Computed values

## monoclinic hafnium oxide(010), 7.8 Å film
AM05 results
conduction band minimum below the vacuum level: 1.2 eV
experiment: HfO2 (phase not stated): electron affinity = 2.5 eV

## Cu2GaBS4(100) (I-4, No. 82), 7.6 Å film
PBE+D3(BJ) results
conduction band minimum below the vacuum level: 4.1 eV

## BiSbI6 (R3, No. 146), two-dimensional crystal, 3 layers
PBE+D3 results
conduction band minimum below the vacuum level: 3.9 eV

## SnPb3Se2Te2(100) (C2/m, No. 12), 7.2 Å film
DFT (PBE) results
conduction band minimum below the vacuum level: 3.9 eV

## AlBAsSb (R3m), (11-20) surface, 3.9 Å film
DFT (LDA) results
conduction band minimum below the vacuum level: 4.2 eV

## lithium bismuthide, (0001) slab, about 8 Å thick, with Na for the outermost Li
PBEsol+D3(BJ) results
conduction band minimum below the vacuum level: 1.8 eV

## lithium zinc phosphide, (110) slab, about 14 Å thick, with Ag for the outermost Li
PBE+D3(BJ) results
conduction band minimum below the vacuum level: 4.0 eV

## CuInP2Se6 (P-31c), sheet, 1 layer
PBEsol+D3(BJ) results
conduction band minimum below the vacuum level: 4.4 eV